Calculated properties

DFT (PBE) run on Sc3InAlN5 (Imm2), +0.75% biaxial strain in the (001) plane finished: longest center-to-vertex distance in the In coordination polyhedron = 2.320 Å, ε_zz (z normal to the (001) plane) = -0.365 %
DFT-LDA run on LiAlNbP3 (No. 40), on the lattice of LiAlVP3 finished: theoretical band-gap energy = 0.00 eV
DFT (PBEsol) run on ordered In0.5Ga0.5Se, 2D sheet, on the lattice of InGaS2 finished: average nearest-neighbor distance = 2.514 Å, vertical distance between the top and bottom atoms = 5.252 Å, mean Se-site bond distance (CN = 3) = 2.514 Å
DFT (PBEsol) run on InGaAlP3 (No. 156) finished: direction-averaged hole mass m_h (harmonic mean) = 0.235 m₀, Hill shear modulus = 42.06 GPa, E_VRH = 107.0 GPa, c11 = 140.1 GPa, c12 = 48.89 GPa
DFT (PBE) run on MnPb (No. 198) (remark: not the ground state) finished: calculated density = 10.06 g cm⁻³, average nearest-neighbor distance = 2.920 Å, cell parameter a = 5.573 Å, mean Pb-site bond distance (CN = 13) = 3.202 Å
PBE+D3(BJ) run on ordered MoSe1.5Te0.5 (No. 156), +1.2% biaxial strain in the (0001) plane finished: cell parameter a = 3.371 Å, unit-cell parameter c = 25.80 Å, calculated density = 7.278 g cm⁻³, average nearest-neighbor distance = 2.570 Å, shortest Te–neighbor distance in the first coordination shell = 2.707 Å, longest center-to-vertex distance in the Te coordination polyhedron = 2.708 Å
LDA+SOC run on NbSi4CGe4 (No. 160) finished: electronic DOS in a window of about ±0.2 eV centered on the Fermi energy = 0.397 states/eV per atom
PET-OMat-S (machine-learned potential) run on Sc2NbVMg4Sb4 (C222) finished: enthalpy of formation = -0.08 eV/atom
PBE+D3(BJ) run on ordered FeSe0.5Te0.5 (No. 129), +1% uniaxial strain along [110] finished: cell parameter a = 3.566 Å, unit-cell parameter c = 11.90 Å, calculated density = 6.981 g cm⁻³, average nearest-neighbor distance = 2.430 Å, shortest Fe–neighbor distance in the first coordination shell = 2.387 Å, longest center-to-vertex distance in the Fe coordination polyhedron = 2.560 Å
DFT (PBE) run on NiCu3 (Pm-3m) finished: calculated density = 8.881 g cm⁻³, average nearest-neighbor distance = 2.545 Å, cell parameter a = 3.599 Å, mean Ni-site bond distance (CN = 12) = 2.545 Å
DFT-LDA run on ordered In0.25Ga0.75Se0.75S0.25 (No. 156), at 1.5 GPa finished: direction-averaged hole mass m_h (harmonic mean) = 0.148 m₀
DFT (PBE) run on Ta2AsP (Imm2), +0.5% uniaxial strain along [010] finished: electronic DOS in a window of about ±0.2 eV centered on the Fermi energy = 0.141 states/eV per atom, strain-induced change in total energy = 0.237 meV atom⁻¹, uniaxial stress (+ tensile, − compressive) = 1.004 GPa